compound & symmetry & method & result \\
\hline
FeNi5Pt2 & I4/mmm & DFT (r2SCAN) & imaginary dielectric function ε$_{2}$ (interband only) at 0.5 eV 98; imaginary dielectric function ε$_{2}$ (interband only) at 0.75 eV 71; imaginary dielectric function ε$_{2}$ (interband only) at 1 eV 50; imaginary dielectric function ε$_{2}$ (interband only) at 1.25 eV 41; imaginary dielectric function ε$_{2}$ (interband only) at 1.5 eV 35; imaginary dielectric function ε$_{2}$ (interband only) at 2 eV 26 \\
Li$_{3}$La$_{3}$InSi$_{2}$ & P$\bar{6}$2m, #189 & DFT (r2SCAN) & imaginary dielectric function ε$_{2}$ (interband only) at 3 eV 11; imaginary dielectric function ε$_{2}$ (interband only) at 5 eV 4.2 \\
Zr$_{6}$AgIn & Pm$\bar{3}$, #200 & DFT (r2SCAN) & imaginary dielectric function ε$_{2}$ (interband only) at 3 eV 9.6; imaginary dielectric function ε$_{2}$ (interband only) at 5 eV 6.7 \\
Y$_{8}$RhGe$_{3}$Te$_{4}$ & R$\bar{3}$m, #166 & r2SCAN+rVV10 & imaginary dielectric function ε$_{2}$ (interband only) at 3 eV 11; imaginary dielectric function ε$_{2}$ (interband only) at 5 eV 9.6 \\
SmMgGa & P$\bar{6}$2m, #189 & DFT (r2SCAN) & imaginary dielectric function ε$_{2}$ (interband only) at 3 eV 13; imaginary dielectric function ε$_{2}$ (interband only) at 5 eV 7.0 \\
La$_{2}$Ag$_{4}$Zn$_{3}$Ga & P$\bar{4}$m2, #115 & DFT (r2SCAN) & imaginary dielectric function ε$_{2}$ (interband only) at 0.5 eV 138; imaginary dielectric function ε$_{2}$ (interband only) at 0.75 eV 63; imaginary dielectric function ε$_{2}$ (interband only) at 1 eV 41; imaginary dielectric function ε$_{2}$ (interband only) at 1.25 eV 27; imaginary dielectric function ε$_{2}$ (interband only) at 1.5 eV 22; imaginary dielectric function ε$_{2}$ (interband only) at 2 eV 12 \\
Ca$_{3}$ScSn$_{12}$ & P4/mmm, #123 & DFT (r2SCAN) & imaginary dielectric function ε$_{2}$ (interband only) at 3 eV 9.2; imaginary dielectric function ε$_{2}$ (interband only) at 5 eV 5.6 \\
hexagonal barium titanium trisulfide & P6$_{3}$/mmc, #194 & DFT (r2SCAN) & imaginary dielectric function ε$_{2}$ (interband only) at 0.5 eV 11; imaginary dielectric function ε$_{2}$ (interband only) at 0.75 eV 14; imaginary dielectric function ε$_{2}$ (interband only) at 1 eV 3.7; imaginary dielectric function ε$_{2}$ (interband only) at 1.25 eV 1.8; imaginary dielectric function ε$_{2}$ (interband only) at 1.5 eV 1.8; imaginary dielectric function ε$_{2}$ (interband only) at 2 eV 8.0 \\
ScCuGe & P6$_{3}$mc, #186 & DFT (r2SCAN) & imaginary dielectric function ε$_{2}$ (interband only) at 3 eV 13; imaginary dielectric function ε$_{2}$ (interband only) at 5 eV 12 \\
Mo$_{12}$NiAl$_{3}$ & Pmmm, #47 & DFT (r2SCAN) & imaginary dielectric function ε$_{2}$ (interband only) at 0.5 eV 101; imaginary dielectric function ε$_{2}$ (interband only) at 0.75 eV 83; imaginary dielectric function ε$_{2}$ (interband only) at 1 eV 70; imaginary dielectric function ε$_{2}$ (interband only) at 1.25 eV 53; imaginary dielectric function ε$_{2}$ (interband only) at 1.5 eV 42; imaginary dielectric function ε$_{2}$ (interband only) at 2 eV 33 \\
La$_{3}$Pd$_{4}$Si$_{2}$ & C2/m, #12 & DFT (r2SCAN) & imaginary dielectric function ε$_{2}$ (interband only) at 0.5 eV 70; imaginary dielectric function ε$_{2}$ (interband only) at 0.75 eV 46; imaginary dielectric function ε$_{2}$ (interband only) at 1 eV 32; imaginary dielectric function ε$_{2}$ (interband only) at 1.25 eV 26; imaginary dielectric function ε$_{2}$ (interband only) at 1.5 eV 23; imaginary dielectric function ε$_{2}$ (interband only) at 2 eV 12 \\
Pd$_{2}$AgAl$_{8}$ & C2/m, #12 & DFT (r2SCAN) & imaginary dielectric function ε$_{2}$ (interband only) at 3 eV 21; imaginary dielectric function ε$_{2}$ (interband only) at 5 eV 4.8 \\
Ba$_{2}$Ga$_{7}$Si & P$\bar{4}$m2, #115 & DFT (r2SCAN) & imaginary dielectric function ε$_{2}$ (interband only) at 3 eV 18; imaginary dielectric function ε$_{2}$ (interband only) at 5 eV 5.7 \\
Mg$_{2}$ZrZn & Pmmm, #47 & DFT (r2SCAN) & imaginary dielectric function ε$_{2}$ (interband only) at 0.5 eV 51; imaginary dielectric function ε$_{2}$ (interband only) at 0.75 eV 36; imaginary dielectric function ε$_{2}$ (interband only) at 1 eV 28; imaginary dielectric function ε$_{2}$ (interband only) at 1.25 eV 19; imaginary dielectric function ε$_{2}$ (interband only) at 1.5 eV 17; imaginary dielectric function ε$_{2}$ (interband only) at 2 eV 12 \\
ZrTiCS & P-3m1 & DFT (r2SCAN) & imaginary dielectric function ε$_{2}$ (interband only) at 0.5 eV 61; imaginary dielectric function ε$_{2}$ (interband only) at 0.75 eV 47; imaginary dielectric function ε$_{2}$ (interband only) at 1 eV 36; imaginary dielectric function ε$_{2}$ (interband only) at 1.25 eV 28; imaginary dielectric function ε$_{2}$ (interband only) at 1.5 eV 16; imaginary dielectric function ε$_{2}$ (interband only) at 2 eV 13 \\
Ni$_{2}$CuZn & I4/mmm, #139 & DFT (r2SCAN) & imaginary dielectric function ε$_{2}$ (interband only) at 0.5 eV 28; imaginary dielectric function ε$_{2}$ (interband only) at 0.75 eV 28; imaginary dielectric function ε$_{2}$ (interband only) at 1 eV 24; imaginary dielectric function ε$_{2}$ (interband only) at 1.25 eV 24; imaginary dielectric function ε$_{2}$ (interband only) at 1.5 eV 23; imaginary dielectric function ε$_{2}$ (interband only) at 2 eV 17 \\
Sr$_{5}$YS$_{6}$ & C2/m, #12 & r2SCAN+rVV10 & imaginary dielectric function ε$_{2}$ (interband only) at 3 eV 0.08; imaginary dielectric function ε$_{2}$ (interband only) at 5 eV 3.7 \\
La$_{2}$Ir$_{3}$CuGe$_{4}$ & P$\bar{4}$m2, #115 & DFT (r2SCAN) & imaginary dielectric function ε$_{2}$ (interband only) at 0.5 eV 67; imaginary dielectric function ε$_{2}$ (interband only) at 0.75 eV 69; imaginary dielectric function ε$_{2}$ (interband only) at 1 eV 43; imaginary dielectric function ε$_{2}$ (interband only) at 1.25 eV 29; imaginary dielectric function ε$_{2}$ (interband only) at 1.5 eV 20; imaginary dielectric function ε$_{2}$ (interband only) at 2 eV 12 \\
TbPtGe$_{2}$ & Immm, #71 & DFT (r2SCAN) & imaginary dielectric function ε$_{2}$ (interband only) at 0.5 eV 33; imaginary dielectric function ε$_{2}$ (interband only) at 0.75 eV 29; imaginary dielectric function ε$_{2}$ (interband only) at 1 eV 20; imaginary dielectric function ε$_{2}$ (interband only) at 1.25 eV 16; imaginary dielectric function ε$_{2}$ (interband only) at 1.5 eV 19; imaginary dielectric function ε$_{2}$ (interband only) at 2 eV 19 \\
YAg2 & I4/mmm & DFT (r2SCAN) & imaginary dielectric function ε$_{2}$ (interband only) at 3 eV 6.8; imaginary dielectric function ε$_{2}$ (interband only) at 5 eV 5.5 \\
NbPd$_{6}$Al & P4/mmm, #123 & DFT (r2SCAN) & imaginary dielectric function ε$_{2}$ (interband only) at 3 eV 18; imaginary dielectric function ε$_{2}$ (interband only) at 5 eV 7.1 \\
PdPt$_{5}$Zn$_{6}$ & P2/m, #10 & DFT (r2SCAN) & imaginary dielectric function ε$_{2}$ (interband only) at 0.5 eV 22; imaginary dielectric function ε$_{2}$ (interband only) at 0.75 eV 15; imaginary dielectric function ε$_{2}$ (interband only) at 1 eV 15; imaginary dielectric function ε$_{2}$ (interband only) at 1.25 eV 13; imaginary dielectric function ε$_{2}$ (interband only) at 1.5 eV 14; imaginary dielectric function ε$_{2}$ (interband only) at 2 eV 14 \\
Y$_{5}$SbSe$_{4}$ & Immm, #71 & r2SCAN+rVV10 & imaginary dielectric function ε$_{2}$ (interband only) at 0.5 eV 26; imaginary dielectric function ε$_{2}$ (interband only) at 0.75 eV 7.3; imaginary dielectric function ε$_{2}$ (interband only) at 1 eV 3.6; imaginary dielectric function ε$_{2}$ (interband only) at 1.25 eV 2.4; imaginary dielectric function ε$_{2}$ (interband only) at 1.5 eV 2.0; imaginary dielectric function ε$_{2}$ (interband only) at 2 eV 1.9 \\
HfRuPtCu & Pmmm & DFT (r2SCAN) & imaginary dielectric function ε$_{2}$ (interband only) at 0.5 eV 44; imaginary dielectric function ε$_{2}$ (interband only) at 0.75 eV 24; imaginary dielectric function ε$_{2}$ (interband only) at 1 eV 22; imaginary dielectric function ε$_{2}$ (interband only) at 1.25 eV 24; imaginary dielectric function ε$_{2}$ (interband only) at 1.5 eV 23; imaginary dielectric function ε$_{2}$ (interband only) at 2 eV 29 \\